Calculated properties

According to transition-state theory on HSE06-D3(BJ)//r²SCAN+rVV10, the reaction O-H* + Hf(MeCp)2Me(OMe) → O-Hf(MeCp)2(OMe)* + CH4 (Hf(MeCp)2Me(OMe) = methoxo(methyl)bis(methylcyclopentadienyl)hafnium) on amorphous SiO2 with 4.1 OH per nm² (1.45 nm² cell, gas at 10 Pa) (remark: r2SCAN+rVV10 missed its lab check on sticking probabilities; a lower path may exist; one patch of a glass that a learned potential made; the reference surface relaxed to a lower form; the slab has a lower form; with estimated vibrations) has a Arrhenius activation energy of the reaction from the adsorbed state (250 °C) of 0.83 eV, a log10 of the rate constant of the reaction from the adsorbed state in s⁻¹ (250 °C) of 4.3, a log10 of the reverse rate constant in s⁻¹ (250 °C) of -6.1 and a log10 of the reaction probability per collision (250 °C) of -0.4. According to transition-state theory on optB88-vdW//r²SCAN+rVV10, the reaction RuO4 → RuO3* + O* at a full inhibitor layer of (dimethylamino)dimethyl(octyl)silane (bound by SiMe2(nOct)(NMe2) → SiC12H28N* + ½ H2; 1.3 per nm²) on Cu (111), bare (1.48 nm² cell, gas at 10 Pa) (remark: not checked against measurements; with estimated vibrations) has a Arrhenius activation energy of the reaction from the adsorbed state (250 °C) of 0.88 eV, a log10 of the rate constant of the reaction from the adsorbed state in s⁻¹ (250 °C) of 4.7, a log10 of the reverse rate constant in s⁻¹ (250 °C) of 12.4 and a log10 of the forward rate per site in s⁻¹, ignoring the reverse reaction (250 °C) of 4.1. At the transition-state theory on rev-vdW-DF2//r²SCAN+rVV10 level, the reaction [C2H5O]* + MoO2Cl2 → Cl* + [C2H5O]MoO2Cl at a full inhibitor layer of ethanol (bound by EtOH + OH* → C2H5O* + H2O; 5.4 per nm²), less one molecule per cell, on non-crystalline Al$_2$O$_3$ with 7.2 surface OH groups per square nanometer (1.11 nm² cell, gas at 10 Pa) (remark: not checked against measurements; one patch of a glass that a learned potential made; the slab has a lower form; with estimated vibrations) shows a Arrhenius activation energy of the reaction from the adsorbed state (400 °C) of 0.53 eV, a log10 of the rate constant of the reaction from the adsorbed state in s⁻¹ (400 °C) of 9.5, a log10 of the reverse rate constant in s⁻¹ (400 °C) of 10.4 and a log10 of the reaction probability per collision (400 °C) of -2.8. At the transition-state theory on HSE06-D3(BJ)//r²SCAN+rVV10 level, the reaction C3H9Si* + H2O → C3H10OSi + H* at a full inhibitor layer of (dimethylamino)trimethylsilane (bound by SiMe3(NMe2) + H* → SiC3H9* + C2H7N; 2.0 per nm²) on beta-Si$_3$N$_4$ (0001) with 6.0 OH and 6.0 NH groups per nm² (1.50 nm² cell, gas at 10 Pa) (remark: r2SCAN+rVV10 missed its lab check on layers' densities and losses; the slab has a lower form) shows a Arrhenius activation energy of the reaction from the adsorbed state (250 °C) of 1.50 eV, a log10 of the rate constant of the reaction from the adsorbed state in s⁻¹ (250 °C) of -2.7, a log10 of the reverse rate constant in s⁻¹ (250 °C) of -1.8, a Arrhenius activation energy of desorption of the gaseous product (250 °C) of 0.80 eV, a log10 of the rate constant of desorption of the gaseous product in s⁻¹ (250 °C) of 9.6 and a log10 of the reaction probability per collision (250 °C) of -16.5. At the transition-state theory on r²SCAN+rVV10 level, the reaction Hf(MeCp)2Me(OMe) → C14H19HfO* + H* (by C-H scission; Hf(MeCp)2Me(OMe) = methoxo(methyl)bis(methylcyclopentadienyl)hafnium) at a full inhibitor layer of (dimethylamino)trimethylsilane (bound by SiMe3(NMe2) → SiC5H14N* + ½ H2; 2.0 per nm²) on bare W(110) (1.48 nm² cell, gas at 10 Pa) (remark: not checked against measurements; from a constrained structure, not a true saddle; the inhibitors move aside, over an unknown barrier; the top may be a constrained point on the way into the layer; with estimated vibrations) shows a Arrhenius activation energy of the reaction from the adsorbed state (250 °C) of 0.63 eV, a log10 of the prefactor of the reaction from the adsorbed state in s⁻¹ (250 °C) of 10.1, a log10 of the rate constant of the reaction from the adsorbed state in s⁻¹ (250 °C) of 4.1, a log10 of the reverse rate constant in s⁻¹ (250 °C) of 2.0 and a log10 of the reaction probability per collision (250 °C) of -10.0. At the transition-state theory on rev-vdW-DF2//r²SCAN+rVV10 level, the reaction RuO4 → RuO3* + O* at a full inhibitor layer of 1,2,4-triazole (bound by triazole → C2H2N3* + ½ H2; 5.6 per nm²), less one molecule per cell, on bare TiN(100) surface (1.78 nm² cell, gas at 10 Pa) (remark: not checked against measurements; from a constrained structure, not a true saddle; with estimated vibrations) shows a Arrhenius activation energy of the reaction from the adsorbed state (250 °C) of 0.63 eV, a log10 of the rate constant of the reaction from the adsorbed state in s⁻¹ (250 °C) of 7.1, a log10 of the reverse rate constant in s⁻¹ (250 °C) of 11.1 and a log10 of the forward rate per site in s⁻¹, ignoring the reverse reaction (250 °C) of 4.3. At the transition-state theory on rev-vdW-DF2//r²SCAN+rVV10 level, the reaction [C4H8S]H* + RuO4 → [C4H8S]ORuO2(OH)* at a full inhibitor layer of butanethiol (bound by BuSH → C4H9S* + ½ H2; 5.7 per nm²) on Ru (0001), bare (1.57 nm² cell, gas at 10 Pa) (remark: not checked against measurements; each molecule is taken to wait as the bound ion; the adsorbed precursor is ionized, so this holds only at about one per cell; with estimated vibrations) shows a Arrhenius activation energy of the reaction from the adsorbed state (250 °C) of 1.27 eV and a log10 of the rate constant of the reaction from the adsorbed state in s⁻¹ (250 °C) of -0.8. According to transition-state theory on HSE06-D3(BJ)//r²SCAN+rVV10, the reaction O-H* + HfCl4 → O-HfCl3* + HCl at a full inhibitor layer of bis(dimethylamino)dimethylsilane (bound by SiMe2(NMe2)2 + H* → SiC4H12N* + C2H7N; 1.7 per nm²) on amorphous HfO2 with 6.7 OH per nm² (1.19 nm² cell, gas at 10 Pa) (remark: not checked against measurements; one patch of a glass that a learned potential made; with estimated vibrations) has a Arrhenius activation energy of the reaction from the adsorbed state (250 °C) of 1.56 eV, a log10 of the rate constant of the reaction from the adsorbed state in s⁻¹ (250 °C) of -1.9 and a log10 of the reaction probability per collision (250 °C) of 0.0.